## ordered Cs0.25Li0.75I (space group #6)
r2SCAN+rVV10 results
calculated spin-orbit-corrected direct band-gap energy: 4.36 eV

## LiTlSnSe2 (space group C2/m)
r2SCAN+rVV10 results
calculated spin-orbit-corrected direct band-gap energy: 1.14 eV

## BiBSe3O9 (space group P21/c)
DFT (r2SCAN) results
calculated spin-orbit-corrected direct band-gap energy: 3.38 eV

## IrInSe3 (space group #148)
DFT (r2SCAN) results
calculated spin-orbit-corrected direct band-gap energy: 0.78 eV

## C14H14I2N2O2Pt (space group P21/c)
r2SCAN+rVV10 results
calculated spin-orbit-corrected direct band-gap energy: 1.63 eV

## ThCe3O8 (space group #221)
DFT (r2SCAN) results
calculated spin-orbit-corrected direct band-gap energy: 1.92 eV

## AgTeCl5 (space group Cc)
r2SCAN+rVV10 results
calculated spin-orbit-corrected direct band-gap energy: 2.33 eV

## Ba3Al2Sb4 (space group Pnma)
r2SCAN+rVV10 results
calculated spin-orbit-corrected direct band-gap energy: 0.79 eV

## HgTlSbTe3 (space group #36)
r2SCAN+rVV10 results
calculated spin-orbit-corrected direct band-gap energy: 0.48 eV

## Ta2Cs3AsS11 (space group #14)
r2SCAN+rVV10 results
calculated spin-orbit-corrected direct band-gap energy: 2.05 eV

## Tl5S2I (space group I4/mcm)
r2SCAN+rVV10 results
calculated spin-orbit-corrected direct band-gap energy: 0.80 eV

## WTa3Na3N8 (space group #166)
DFT (r2SCAN) results
calculated spin-orbit-corrected direct band-gap energy: 1.23 eV

## Bi2AuK2Cs3 (space group #166)
r2SCAN+rVV10 results
calculated spin-orbit-corrected direct band-gap energy: 1.05 eV

## Ba3GeI2 (space group #70)
r2SCAN+rVV10 results
calculated spin-orbit-corrected direct band-gap energy: 0.29 eV

## BiZnSr2As (space group #36)
r2SCAN+rVV10 results
calculated spin-orbit-corrected direct band-gap energy: 0.48 eV

## TaY2NaO6 (space group #146)
DFT (r2SCAN) results
calculated spin-orbit-corrected direct band-gap energy: 5.00 eV